DFT results

Compound, Space group, Case, Functional, Remark, Result, experiment
Bi1 H6 In1, P4/mmm, "ordering with P4/mmm symmetry, 67% of pairs unlike", PBE, -, electronic density of states near the Fermi level (within about 0.4 eV) 0.120 states/eV per atom, -
Ag3 Cu3 Sn2, Pm, "under uniaxial strain of +3% in the [100] direction, other dimensions fixed", PBE, "doubtful: the k-mesh, or the interpolation on it, may be too coarse", electronic density of states near the Fermi level (within about 0.2 eV) 0.278 states/eV per atom, -
Co2 Mg1 O3, P3m1, -, rigid-ion Morse (force field), -, mean atomic volume 12.1 Å³/atom, -
TaCrP8, C2, -1% biaxial strain in the (001) plane, PBEsol, -, electronic density of states near the Fermi level (within about 0.2 eV) 0.250 states/eV per atom; strain energy 3.893 meV atom⁻¹; direction-averaged in-plane stress σ_ip (positive for tension) -3.934 GPa, -
hcp scandium, P63/mmc, at a pressure of 1.5 GPa, revPBE, -, electronic density of states near the Fermi level (within about 0.2 eV) 2.013 states/eV per atom; average Fermi velocity 2.294 10⁵ m/s, -
ZnSn3O4, P4mm, at 3 GPa, r2SCAN+rVV10, -, electron effective mass m* 0.48 m_0, -
SiO2 (silicon dioxide), Cmcm, under biaxial strain of +0.5% in the (100) plane, r2SCAN, -, electron effective mass m* 0.63 m_0, "SiO2 (amorphous): electron mass 0.5 m_e (film, tunnelling effective mass, thermally grown thin oxide, Fowler-Nordheim tunnelling)"
ordered Hf0.25Zr0.5Ti0.25O2, Cmmm, "-3% equibiaxial strain in (001), other strain components zero", PBE, -, calculated minimum direct band gap 2.687 eV, -